Within PBEsol, monoclinic AlTaO$_{4}$(001) (#12) (film thickness 12.3 Å) is found to have an E$_{vac}$ − E$_{CBM}$ of 3.05 eV.

Within PBEsol, tetragonal SrAg$_{2}$Si$_{2}$(100) (#139) (film thickness 8.6 Å) (remark: doubtful: it includes the strain energy of another functional's geometry) is found to have a surface energy γ of 1.22 J/m^2.

The (110) surface of InLiO (P4/mmm) (4.3 Å film) was studied in PBE, where its surface energy γ equals 0.44 J/m^2.

Within LDA, BaSr2Ti3O9 (P-3m1) is found to have a volume per atom of 11.8 Å³ per atom.